Simulation summary

When a tungsten dopant on a silicon site in 4H-silicon carbide (4H polytype, charge -1, spin 3/2, on the hexagonal site of Si, about C3v symmetry, nucleus: Si with 4 C at 1.85 to 1.90 Å, 3.13 Å from the atom with the most spin, mean of 3 alike) is calculated with DD-PBE0 on HSE06 geometries (remark: the isotropic part lacks core polarization), the ²⁹Si a$_{iso}$ is -7.65 MHz and the b(²⁹Si) (A∥ = a + 2b) is -0.68 MHz.
When a substitutional aluminum dopant neighboring a substitutional indium dopant in silicon (charge -1, spin 1/2, about C3v symmetry, nucleus: Si with 4 Si at 2.35 to 2.36 Å, 5.81 Å from the atom with the most spin, mean of 3 alike) is calculated with DD-PBE0 on HSE06 geometries (remark: the isotropic part lacks core polarization), the ²⁹Si a$_{iso}$ is -8.83 MHz and the b(²⁹Si) (A∥ = a + 2b) is -1.63 MHz.
When a carbon dopant on a silicon site neighboring a carbon dopant on a silicon site in β-silicon nitride (charge +1, spin 1/2, about Cs symmetry, nucleus: Si with 4 N at 1.73 to 1.79 Å, 1.79 Å from the atom with the most spin) is calculated with PBEsol on HSE06 geometries (remark: the isotropic part lacks core polarization), the ²⁹Si a$_{iso}$ is 27.7 MHz and the b(²⁹Si) (A∥ = a + 2b) is -0.65 MHz.
We ran PBEsol on HSE06 geometries on a silicon vacancy defect neighboring hydrogen in an interstitial position in α-quartz silica (charge -2, spin 1/2, about C1 symmetry, nucleus: Si with 5 O at 1.63 to 1.87 Å, 1.64 Å from the atom with the most spin) (remark: the isotropic part lacks core polarization) and found that its ²⁹Si a$_{iso}$ is 46.8 MHz and its b(²⁹Si) (A∥ = a + 2b) is -1.14 MHz.
When fluorine in an interstitial position in zinc-blende SiGe (an ordered alloy, charge 0, spin 1/2, about Cs symmetry, nucleus: Si with 4 Ge at 2.38 to 2.40 Å, 5.51 Å from the atom with the most spin, mean of 2 alike) is calculated with hybrid DFT (HSE06) (remark: this charge is never the stable one; the isotropic part lacks core polarization), the ²⁹Si a$_{iso}$ is -32.8 MHz and the b(²⁹Si) (A∥ = a + 2b) is -2.40 MHz.